Computed values

r2SCAN gives Os on Cd's site in zinc-blende CdTe (space group F-43m) (charge +2, atom: Cd with 4 Te at 2.81 to 2.98 Å, 4.6 Å from the defect) a Cd Bader charge q (ground state) of 0.59 e and a change in Cd Bader charge relative to the perfect crystal of -0.01 e.